Calculated properties

r2SCAN run on LaHfRh2 in Cmcm finished: DOS at the Fermi level = 0.58 per eV per atom
r2SCAN run on MgAgAuGa in F-43m finished: DOS at the Fermi level = 0.21 per eV per atom
r2SCAN run on Na2CuZnF8 in Cmmm finished: DOS at the Fermi level = 0.40 per eV per atom
r2SCAN run on CaYCu2Si4 in Amm2 finished: DOS at the Fermi level = 0.24 per eV per atom
r²SCAN+rVV10 run on GeTeSe in Pmm2 finished: DOS at the Fermi level = 0.28 per eV per atom
r²SCAN+rVV10 run on FeNb4V3Se20 in Pm finished: DOS at the Fermi level = 0.32 per eV per atom
r2SCAN run on LaCu3Ga2 in Cmmm finished: DOS at the Fermi level = 0.39 per eV per atom
r2SCAN run on MnGeO in Cm finished: DOS at the Fermi level = 0.25 per eV per atom
r2SCAN run on Zr2Cr4Co3C3 in C2/c finished: DOS at the Fermi level = 0.60 per eV per atom
r2SCAN run on V2Mn3Al3 in Immm finished: DOS at the Fermi level = 0.42 per eV per atom
r2SCAN run on Ca2MnRh2 in C2/c finished: DOS at the Fermi level = 0.42 per eV per atom
r2SCAN run on Ba2In6Sn3 in P-62m finished: DOS at the Fermi level = 0.47 per eV per atom
r2SCAN run on Pd2CrSe4 in P4122 finished: DOS at the Fermi level = 0.38 per eV per atom
r2SCAN run on TaRhPd2 in P4/mmm finished: DOS at the Fermi level = 0.14 per eV per atom
r2SCAN run on La2Pd2Al in P4/mbm finished: DOS at the Fermi level = 0.63 per eV per atom
r2SCAN run on Ca2Au3Ga5 in Ibam finished: DOS at the Fermi level = 0.38 per eV per atom